Computed values

When Ag at the Si position (Ag_Si) in zinc-blende SiGe (F-43m) (an ordered alloy, charge -2, spin 1/2, about C1 symmetry, nucleus: Ge with 4 Si at 2.40 to 2.41 Å, 3.89 Å from the atom with the most spin) is calculated with DFT-HSE06 (remark: the isotropic part lacks core polarization), the ⁷³Ge principal hyperfine coupling constant of smallest magnitude is -11.4 MHz, the principal HFCC A(⁷³Ge), intermediate in magnitude is -11.8 MHz and the ⁷³Ge principal hyperfine coupling constant (largest in magnitude) is -17.2 MHz.